Computed values

Crystal, Symmetry, Case, Method, Result
sodium aluminum gallium sulfide Na2AlGaS4, "C2, #5", -, LDA, calculated minimum direct band gap 2.630 eV
nickel platinum telluride NiPt3Te4, "Fmmm, #69", -, N12-SX, calculated bandgap energy 0.00 eV
W-Mo-Co compound W2MoCo3, "Pmm2, #25", "biaxial ε∥ = +2.4%, (010) plane", vdW-DF3-opt1, DOS within ~0.2 eV of EF 1.202 states/eV per atom
PuO, R-3m, -, TM, total magnetic moment per atom 0.00 μ_B/atom
V-Mo compound VMo8, "I4/mmm, #139", "biaxial ε∥ = +1.6%, (001) plane", r²SCAN, a-axis lattice constant 9.543 Å; lattice parameter c 3.102 Å; volumetric mass density 9.624 g cm⁻³; ⟨dNN⟩ 2.721 Å; shortest V nearest-neighbour distance 2.719 Å; d_max from V to its first coordination shell 2.719 Å
W2Ni2AgAu, Imma, on the lattice of W2Pt2AgAu, r²SCAN, DOS within ~0.4 eV of EF 0.505 states/eV per atom
TaLaSrBaO6, "Cm, #8", -, HSE, electron band mass 0.80 m₀
UNTe, "P4/nmm, #129", -, r2SCAN+D3(BJ), total magnetic moment per atom 0.34 μ_B/atom
TiPbAs2O8, "C2/m, #12", "biaxially strained by +4.5% in the (010) plane, cell otherwise fixed", HSE, ⟨dNN⟩ 1.787 Å; shortest O nearest-neighbour distance 1.666 Å; d_max from O to its first coordination shell 1.883 Å
yttrium indium aluminum nitride YIn3AlN5, "R3m, #160", -, r2SCAN-L, cell volume per atom 15.2 Å³/atom
Pt3CuGe6, R-3m, -, r²SCAN, volumetric mass density 10.27 g cm⁻³; ⟨dNN⟩ 2.561 Å; a-axis lattice constant 4.082 Å; lattice parameter c 36.45 Å; Ge-site bond distance averaged over the first neighbor shell 2.794 Å
C4H5NO4S, "P-1, #2", "biaxial ε∥ = -1%, (100) plane", PET-MAD-S 1.6+D3(BJ) (machine-learned potential), E_strained − E_unstrained 0.117 meV per atom; average of the two in-plane principal stresses (tension taken as positive) -0.176 GPa